First-principles data

Task: estimate the r²SCAN result for a Zn atom (bonded to 4 O; 3.93 Å from the defect) at an O vacancy (charge 0; the missing O was bonded to 1 Ga and 3 Zn; nearest metals Ga at 1.6 Å, Zn at 1.8 Å, Zn at 1.8 Å, Zn at 3.1 Å and Ga at 3.4 Å) in a-InGaZnO₄ obtained at a quenching rate of 3 K ps⁻¹ (remark: not checked against measurements; a learned potential made the glass; with the core hole its sign may differ).
Answer: initial-state chemical shift of the Zn 1s binding energy from its mean in the defect-free film -0.10 eV and initial-state Zn 1s core-level binding energy shift relative to the same atom in the defect-free structure -0.13 eV